Simulation summary

PBE predicts that tetragonal WRu [P4/mmm, tetragonal] has a density of states within about 0.2 eV of the Fermi level of 1.003 states/eV per atom and a mean Fermi velocity of 5.889 10⁵ m/s.
PBE0@PBE gives monoclinic AlB3N4 [C2/m, monoclinic] (-0.5% biaxial strain in the (001) plane) (remark: doubtful: the cell may not be fully relaxed) a theoretical smallest direct gap of 4.839 eV.
PBEsol predicts that cubic Pt2BeGa [Fm-3m, cubic] (remark: without LO-TO splitting) has a highest zone-center phonon of 283 cm⁻¹.
PBEsol predicts that tetragonal ZrTaF6 [I4/mmm, tetragonal] has a formation energy of -2.84 eV per atom.